Computed values

r2SCAN+rVV10 gives the reaction Ta(NMe2)5 → Ta(NMe2)4* + NMe2* (Ta(NMe2)5 = pentakis(dimethylamido)tantalum) at a full inhibitor layer of acetylacetone (enol) (bound by Hacac → C5H7O2* + ½ H2; 2.5 per nm²), less one molecule per cell, on clean Ru(0001) (A = 1.57 nm² per cell) a Ta–N distance of the forming or breaking bond in the activated complex of 3.14 Å and a N–Ru distance of the forming or breaking bond in the activated complex of 2.38 Å.